r2SCAN run on zirconium (P6_3/mmc), deformation-type intrinsic stacking fault (I2) on (0001), ε⊥ = −3% (tension positive), energies as enthalpies at the resulting constant normal stress (remark: not checked against measurements) finished: planar fault energy = 303 mJ/m²